First-principles data

Within r2SCAN, In₂Rh₃Y (P-3m1, #164) is found to have an avg. Bader vol. (Y) of 13.2 Å³, an avg. Bader vol. (Rh) of 19.7 Å³ and an avg. Bader vol. (In) of 16.2 Å³.

C₁₆H₁₂AgClN₂O₄S (P-1, #2) was studied in r2SCAN+rVV10, where its avg. Bader vol. (Ag) equals 21.4 Å³, its avg. Bader vol. (C) equals 10.2 Å³, its avg. Bader vol. (O) equals 16.6 Å³, its avg. Bader vol. (N) equals 20.1 Å³, its avg. Bader vol. (H) equals 6.0 Å³ and its avg. Bader vol. (S) equals 22.2 Å³.

InY₃ (P6₃/mmc, #194) was studied in r2SCAN, where its avg. Bader vol. (Y) equals 23.3 Å³ and its avg. Bader vol. (In) equals 44.3 Å³.

HfCuGa (P63/mmc) was studied in r2SCAN, where its avg. Bader vol. (Hf) equals 14.7 Å³, its avg. Bader vol. (Cu) equals 15.7 Å³ and its avg. Bader vol. (Ga) equals 17.6 Å³.

Within r2SCAN, Sn₄Mn₆ScGe₂ (Amm2, #38) is found to have an avg. Bader vol. (Sc) of 12.7 Å³, an avg. Bader vol. (Mn) of 13.4 Å³, an avg. Bader vol. (Sn) of 24.7 Å³ and an avg. Bader vol. (Ge) of 19.1 Å³.

Within r2SCAN, OsErB₄ (Pbam, #55) is found to have an avg. Bader vol. (Er) of 12.7 Å³, an avg. Bader vol. (Os) of 15.2 Å³ and an avg. Bader vol. (B) of 8.1 Å³.

Within r2SCAN, Zn₂CeBaSi₂ (P-3m1, #164) is found to have an avg. Bader vol. (Ba) of 28.9 Å³, an avg. Bader vol. (Ce) of 21.9 Å³, an avg. Bader vol. (Zn) of 19.7 Å³ and an avg. Bader vol. (Si) of 27.2 Å³.

Na4CaSi2Se6 (C2) was studied in r2SCAN, where its avg. Bader vol. (Na) equals 10.0 Å³, its avg. Bader vol. (Ca) equals 14.1 Å³, its avg. Bader vol. (Si) equals 10.8 Å³ and its avg. Bader vol. (Se) equals 41.1 Å³.

Within r2SCAN, BiRhGeO6 (P-31c) is found to have an avg. Bader vol. (Bi) of 17.1 Å³, an avg. Bader vol. (Rh) of 10.3 Å³, an avg. Bader vol. (Ge) of 6.1 Å³ and an avg. Bader vol. (O) of 12.6 Å³.

Within r2SCAN, Cu₃Zr (Fm-3m, #225) is found to have an avg. Bader vol. (Zr) of 13.3 Å³ and an avg. Bader vol. (Cu) of 14.5 Å³.

Nb₃Ti₂B₆ (Cmmm, #65) was studied in r2SCAN, where its avg. Bader vol. (Ti) equals 9.3 Å³, its avg. Bader vol. (Nb) equals 12.9 Å³ and its avg. Bader vol. (B) equals 9.6 Å³.

FeMoP (P2₁/m, #11) was studied in r2SCAN, where its avg. Bader vol. (Mo) equals 13.0 Å³, its avg. Bader vol. (Fe) equals 9.8 Å³ and its avg. Bader vol. (P) equals 13.4 Å³.

NpSc₃Li₄Se₈ (R-3m, #166) was studied in r2SCAN, where its avg. Bader vol. (Li) equals 4.0 Å³, its avg. Bader vol. (Sc) equals 10.9 Å³, its avg. Bader vol. (Np) equals 20.7 Å³ and its avg. Bader vol. (Se) equals 34.6 Å³.

BiCsBrF₃ (C2/m, #12) was studied in r2SCAN, where its avg. Bader vol. (Cs) equals 36.0 Å³, its avg. Bader vol. (Bi) equals 20.4 Å³, its avg. Bader vol. (Br) equals 42.0 Å³ and its avg. Bader vol. (F) equals 15.8 Å³.

Within r2SCAN, Al₇Co₂Y₃ (R-3m, #166) is found to have an avg. Bader vol. (Y) of 16.7 Å³, an avg. Bader vol. (Co) of 25.6 Å³ and an avg. Bader vol. (Al) of 16.5 Å³.

PtNi₁₂Co₃ (P4/mmm, #123) was studied in r2SCAN, where its avg. Bader vol. (Co) equals 10.4 Å³, its avg. Bader vol. (Ni) equals 10.6 Å³ and its avg. Bader vol. (Pt) equals 16.5 Å³.